{"formula": "Zn4SbB3O10", "sg": "#8", "case": "with the lattice vectors of Cd4SbB3O10", "xc": "HSE06@PBE", "theoretical smallest direct gap [eV]": 4.162}
{"formula": "intermetallic MnPdNi6", "sg": "#123", "xc": "PET-OMat-S (machine-learned potential)", "formation energy [eV per atom]": -0.04}
{"formula": "Ga2Al5As7 (gallium aluminum arsenide)", "sg": "#5", "case": "C2 ordering, 48% unlike pairs", "xc": "PBEsol", "lattice constant a [Å]": 12.71, "lattice constant b [Å]": 5.687, "lattice constant c [Å]": 8.992, "density [g/cm³]": 4.122, "mean distance to the nearest neighbour [Å]": 2.460, "β of the conventional cell [°]": 98.14}
{"formula": "alpha-NiS", "sg": "P63/mmc", "xc": "PBE", "density of states within about 0.2 eV of the Fermi level [states/eV per atom]": 0.668, "mean Fermi velocity [10⁵ m/s]": 3.309}